When an O atom (bonded to 1 In and 2 Ga at 1.87 to 2.15 Å) in amorphous InGaZnO4 (cooled at 3 K/ps) (defect-free, quenched sample 3) is calculated with DFT-r2SCAN (remark: such values missed their lab check; a learned potential made the glass), the ¹⁷O QCC (C_Q) is 5.03 MHz and the asymmetry η<sub>Q</sub> of the quadrupole coupling tensor is 0.02.